Calculated properties

formula	theory	remark	log10 of the reverse rate constant in s⁻¹ at 300 °C, per site at unit coverages
reaction Mo((CH3)3CN)2Cl2* + Al(CH3)3* → Mo((CH3)3CN)2Cl* + Al(CH3)3Cl* on Mo(110)	harmonic transition-state theory on RPBE//rev-vdW-DF2	a pose with a barely broken bond is lower; only an estimate, as no saddle converged	3.0